Computed values

According to GGA-PBEsol, stannite Ag₂CoSnS₄ (+0.8% biaxial strain in the (100) plane) has a highest zone-centre vibration of the computed cell of 332.4 cm⁻¹, a largest spin moment on one atom of 1.920 μB, an energy relative to the unstrained cell of 0.441 meV/atom and a mean in-plane stress, positive in tension of 0.404 GPa.
At the r²SCAN level, Na2LiVS2Se2 (P2) shows a highest zone-centre vibration of the computed cell of 502.2 cm⁻¹ and an energy of mixing from Li3VS2Se2 and Na3VS2Se2 in the Cmm2 structure of -3.558 meV/atom.